Calculated properties

Calculations on Pt$_2$YZn (#62) with DFT-r2SCAN yield a N_4d(E$_F$) of Y in states/(eV·Y atom) of 0.74, a N_5d(E$_F$) of Pt in states/(eV·Pt atom) of 0.19 and a N_3d(E$_F$) of Zn in states/(eV·Zn atom) of 0.015.
Calculations on Ag$_7$Mg$_3$Zn$_2$ (#139) with DFT-r2SCAN yield a N_4d(E$_F$) of Ag in states/(eV·Ag atom) of 0.035 and a N_3d(E$_F$) of Zn in states/(eV·Zn atom) of 0.005.
With DFT-r2SCAN, we obtain for BiTi$_3$ (#11) a N_3d(E$_F$) of Ti in states/(eV·Ti atom) of 1.21, a N_6s(E$_F$) of Bi in states/(eV·Bi atom) of 0.013 and a N_6p(E$_F$) of Bi in states/(eV·Bi atom) of 0.11.
With DFT-r2SCAN, we obtain for Au$_2$Y (#63) a N_4d(E$_F$) of Y in states/(eV·Y atom) of 0.88 and a N_5d(E$_F$) of Au in states/(eV·Au atom) of 0.061.
Calculations on RbH2TeCl8 (P-1) with r2SCAN+rVV10 yield a N_1s(E$_F$) of H in states/(eV·H atom) of 0.002, a N_5s(E$_F$) of Te in states/(eV·Te atom) of 0.76, a N_5p(E$_F$) of Te in states/(eV·Te atom) of 0.015 and a N_3p(E$_F$) of Cl in states/(eV·Cl atom) of 0.35.
With DFT-r2SCAN, we obtain for AlSc$_5$ (#123) a N_3d(E$_F$) of Sc in states/(eV·Sc atom) of 0.56 and a N_3p(E$_F$) of Al in states/(eV·Al atom) of 0.22.
Calculations on Ag$_4$Au$_4$Ca$_3$ (#71) with DFT-r2SCAN yield a N_3d(E$_F$) of Ca in states/(eV·Ca atom) of 0.29, a N_4d(E$_F$) of Ag in states/(eV·Ag atom) of 0.037 and a N_5d(E$_F$) of Au in states/(eV·Au atom) of 0.042.
Calculations on Ir$_2$ScY$_2$ (#127) with DFT-r2SCAN yield a N_4d(E$_F$) of Y in states/(eV·Y atom) of 0.49, a N_3d(E$_F$) of Sc in states/(eV·Sc atom) of 0.53 and a N_5d(E$_F$) of Ir in states/(eV·Ir atom) of 0.32.
Calculations on Pt$_6$RhSc (#123) with DFT-r2SCAN yield a N_3d(E$_F$) of Sc in states/(eV·Sc atom) of 0.21, a N_4d(E$_F$) of Rh in states/(eV·Rh atom) of 1.70 and a N_5d(E$_F$) of Pt in states/(eV·Pt atom) of 0.89.
Calculations on NiPt$_4$Zn$_5$ (#123) with DFT-r2SCAN yield a N_3d(E$_F$) of Ni in states/(eV·Ni atom) of 0.39, a N_5d(E$_F$) of Pt in states/(eV·Pt atom) of 0.18 and a N_3d(E$_F$) of Zn in states/(eV·Zn atom) of 0.008.
With DFT-r2SCAN, we obtain for Ni$_4$Y$_3$Zn$_7$ (#12) a N_4d(E$_F$) of Y in states/(eV·Y atom) of 0.79, a N_3d(E$_F$) of Ni in states/(eV·Ni atom) of 0.47 and a N_3d(E$_F$) of Zn in states/(eV·Zn atom) of 0.009.
With DFT-r2SCAN, we obtain for Fe$_2$Pt$_8$Ta (#12) a N_5d(E$_F$) of Ta in states/(eV·Ta atom) of 0.68, a N_3d(E$_F$) of Fe in states/(eV·Fe atom) of 0.59 and a N_5d(E$_F$) of Pt in states/(eV·Pt atom) of 0.50.
Calculations on CuGaMnRh (#216) with DFT-r2SCAN yield a N_3d(E$_F$) of Mn in states/(eV·Mn atom) of 0.33, a N_4d(E$_F$) of Rh in states/(eV·Rh atom) of 0.49, a N_3d(E$_F$) of Cu in states/(eV·Cu atom) of 0.12, a N_4s(E$_F$) of Ga in states/(eV·Ga atom) of 0.046 and a N_4p(E$_F$) of Ga in states/(eV·Ga atom) of 0.40.
Calculations on AlNTi$_3$ (#12) with DFT-r2SCAN yield a N_3d(E$_F$) of Ti in states/(eV·Ti atom) of 0.62, a N_3p(E$_F$) of Al in states/(eV·Al atom) of 0.11 and a N_2p(E$_F$) of N in states/(eV·N atom) of 0.042.
With DFT-r2SCAN, we obtain for AlCuGa$_2$Ir$_2$Zr$_3$ (#38) a N_4d(E$_F$) of Zr in states/(eV·Zr atom) of 0.23, a N_5d(E$_F$) of Ir in states/(eV·Ir atom) of 0.28, a N_3d(E$_F$) of Cu in states/(eV·Cu atom) of 0.048, a N_4s(E$_F$) of Ga in states/(eV·Ga atom) of 0.030, a N_4p(E$_F$) of Ga in states/(eV·Ga atom) of 0.11 and a N_3p(E$_F$) of Al in states/(eV·Al atom) of 0.094.
Calculations on BIn$_2$Ir$_4$Mg$_2$ (#139) with DFT-r2SCAN yield a N_5d(E$_F$) of Ir in states/(eV·Ir atom) of 0.31, a N_5s(E$_F$) of In in states/(eV·In atom) of 0.058, a N_5p(E$_F$) of In in states/(eV·In atom) of 0.16 and a N_2p(E$_F$) of B in states/(eV·B atom) of 0.19.
With r2SCAN+rVV10, we obtain for TiCuBi (Pmma) a N_3d(E$_F$) of Ti in states/(eV·Ti atom) of 0.97, a N_3d(E$_F$) of Cu in states/(eV·Cu atom) of 0.13, a N_6s(E$_F$) of Bi in states/(eV·Bi atom) of 0.027 and a N_6p(E$_F$) of Bi in states/(eV·Bi atom) of 0.31.
Calculations on Mg2Hf4CN (P-3m1) with DFT-r2SCAN yield a N_5d(E$_F$) of Hf in states/(eV·Hf atom) of 0.66, a N_2p(E$_F$) of C in states/(eV·C atom) of 0.085 and a N_2p(E$_F$) of N in states/(eV·N atom) of 0.11.
With r2SCAN+rVV10, we obtain for As$_3$Cs$_2$Mo$_3$ (#187) a N_4d(E$_F$) of Mo in states/(eV·Mo atom) of 0.54, a N_4s(E$_F$) of As in states/(eV·As atom) of 0.009 and a N_4p(E$_F$) of As in states/(eV·As atom) of 0.31.
Calculations on GaNbTi$_2$ (#63) with DFT-r2SCAN yield a N_3d(E$_F$) of Ti in states/(eV·Ti atom) of 0.94, a N_4d(E$_F$) of Nb in states/(eV·Nb atom) of 0.71, a N_4s(E$_F$) of Ga in states/(eV·Ga atom) of 0.014 and a N_4p(E$_F$) of Ga in states/(eV·Ga atom) of 0.31.
With DFT-r2SCAN, we obtain for NbNiAu (P-6m2) a N_4d(E$_F$) of Nb in states/(eV·Nb atom) of 0.97, a N_3d(E$_F$) of Ni in states/(eV·Ni atom) of 0.81 and a N_5d(E$_F$) of Au in states/(eV·Au atom) of 0.13.
With DFT-r2SCAN, we obtain for Ce$_3$Pb$_4$Sn$_3$ (#65) a N_5d(E$_F$) of Ce in states/(eV·Ce atom) of 0.42, a N_4f(E$_F$) of Ce in states/(eV·Ce atom) of 0.61, a N_6s(E$_F$) of Pb in states/(eV·Pb atom) of 0.037, a N_6p(E$_F$) of Pb in states/(eV·Pb atom) of 0.43, a N_5s(E$_F$) of Sn in states/(eV·Sn atom) of 0.056 and a N_5p(E$_F$) of Sn in states/(eV·Sn atom) of 0.26.
Calculations on CoLa$_3$Sn$_7$ (#38) with DFT-r2SCAN yield a N_5d(E$_F$) of La in states/(eV·La atom) of 0.39, a N_4f(E$_F$) of La in states/(eV·La atom) of 0.081, a N_3d(E$_F$) of Co in states/(eV·Co atom) of 0.71, a N_5s(E$_F$) of Sn in states/(eV·Sn atom) of 0.041 and a N_5p(E$_F$) of Sn in states/(eV·Sn atom) of 0.25.
With DFT-r2SCAN, we obtain for BGaIr$_2$Y (#63) a N_4d(E$_F$) of Y in states/(eV·Y atom) of 0.47, a N_5d(E$_F$) of Ir in states/(eV·Ir atom) of 0.39, a N_4s(E$_F$) of Ga in states/(eV·Ga atom) of 0.038, a N_4p(E$_F$) of Ga in states/(eV·Ga atom) of 0.27 and a N_2p(E$_F$) of B in states/(eV·B atom) of 0.20.